DFT results

At the DFT (PBEsol) level, rhombohedral C4 Ta1 Ti1 W2 [R-3m] shows a formation energy of -0.45 eV per atom. According to r2SCAN+rVV10, rhombohedral Au2 Br6 Te1 [R-3] has a volume of 28.9 Å³ per atom. According to r2SCAN meta-GGA, trigonal TaNb2C2HS [P-3m1] has a formation energy of -0.72 eV per atom. According to RPBE, the (20-1) monoclinic Ag1 Ca3 Si3 surface [C2/m] has an adsorption energy of N by RPBE of -0.42 eV. According to r2SCAN+rVV10, the (111) face of cubic As4S6 (diarsenic trisulfide) [Fd-3m] has an ionization potential of 6.02 eV. According to r2SCAN meta-GGA, the (101) tetragonal B1 Ba3 N3 surface [P4/mmm] has a surface energy of 0.59 J/m². At the r2SCAN+U, scaled to measurement level, Ca2HfO4 [Pmc21] shows an energy of Mn²⁺'s emission from r2SCAN+U of 2.36 eV. At the r2SCAN meta-GGA level, the (100) monoclinic Co1 Ga1 La1 surface [C2/m] shows a surface energy of 0.79 J/m². At the r2SCAN meta-GGA level, orthorhombic Ca2 In1 Li1 Si2 [Pnma] shows a density of 3.25 g/cm³, an energy above competing phases of 6 meV/atom and a cohesive energy of 3.45 eV/atom. According to r2SCAN meta-GGA, hexagonal Ge2 N1 Ti2 [P6_3mc] has a volume of 13.9 Å³ per atom. According to r2SCAN meta-GGA, rhombohedral Ba5 H30 K6 Li4 Mg5 [R-3m] has a formation energy of -0.46 eV per atom. At the r2SCAN meta-GGA level, the (001) monoclinic Co1 Cu1 In2 Sn4 surface [C2/m] (spin polarization neglected) shows a work function of 4.25 eV. According to r2SCAN+rVV10, orthorhombic Ge1 O4 Ti1 [Cmmm] has a net magnetic moment of 0.00 μB per atom. According to r2SCAN meta-GGA, cubic Al1 Co8 Ga3 Ta4 [Pm-3m] has a root-mean-square Fermi velocity of 5.22 10⁵ m/s, a plasma frequency along a of 3.20 eV, a plasma frequency along b of 3.20 eV and a plasma frequency along c of 3.20 eV. At the r2SCAN meta-GGA level, the (111) cubic Al1 Co2 Si3 surface [Pn-3m] (slab: large) shows an adsorption energy of H2O by r2SCAN of -0.92 eV. According to DFT (PBEsol), the (100) surface of NbS2 [I4/m] has a work function of 5.38 eV. According to DFT (PBEsol), orthorhombic Ge2 Sm1 Th1 [Cmcm] (remark: 4f moments left out) has a net magnetic moment of 0.00 μB per atom. According to r2SCAN meta-GGA, Na3Li(C2O4)2 [P1] has a bulk modulus of 35 GPa. According to r2SCAN+rVV10, orthorhombic F7 Ga1 Pb1 [Imma] has a volume of 15.1 Å³ per atom. At the r2SCAN meta-GGA level, the (0001) surface of Zn19S18 [P3m1] (remark: may be polar) shows a surface energy of 0.82 J/m². According to r2SCAN+rVV10, monoclinic Cu1 In1 S4 Sc2 [P2/m] has a bulk modulus of 66 GPa. According to r2SCAN+rVV10, monoclinic TaS3 (tantalum trisulfide) [P2_1/m] has a density of 6.37 g/cm³, an energy above competing phases of 46 meV/atom, a cohesive energy of 5.31 eV/atom and a states at Fermi level of 0.23 per eV per atom. In the lab, TaS3 (phase not stated) shows a density of 5.959 g/cm³ (x-ray). According to HSE06 hybrid DFT, monoclinic Ag2 Cd1 Se2 Si1 Te2 [C2] has a calculated least direct gap of 1.33 eV. At the r2SCAN meta-GGA level, the (010) orthorhombic Al2 B1 In1 O6 surface [Pnma] shows a surface energy of 1.34 J/m². According to r2SCAN meta-GGA, the (01-12) trigonal Rb1 S3 Zr2 surface [P-3m1] has a work function of 2.51 eV. According to r2SCAN meta-GGA, the (116) tetragonal Ag1 Ba1 Cd1 F3 S3 Sr2 surface [P-4m2] has an ionization potential of 4.34 eV. At the r2SCAN+rVV10 level, the (001) tetragonal Cs1 Li1 Te1 surface [P4/nmm] shows a semilocal ionisation energy of 2.61 eV and a semilocal electron affinity of 0.07 eV. At the DFT (PBEsol) level, tetragonal K1 Mo4 O6 [P4/mbm] shows a formation energy of -1.85 eV per atom. At the r2SCAN meta-GGA level, ZrTi11O24 [Cm] shows a volume of 12.1 Å³ per atom. According to r2SCAN+rVV10, trigonal Cl6 Li2 Te1 [P-31m] has a density of 2.84 g/cm³, an energy above competing phases of 8 meV/atom and a cohesive energy of 2.88 eV/atom. At the HSE06 hybrid DFT level, scheelite-type hafnium orthosilicate shows a calculated least direct gap of 6.89 eV and a calculated band gap with spin-orbit coupling of 6.71 eV. In the lab, HfSiO4 (amorphous) shows a band gap of 6.0 eV. At the r2SCAN meta-GGA level, MoC [P42mc] shows a bulk modulus of 367 GPa.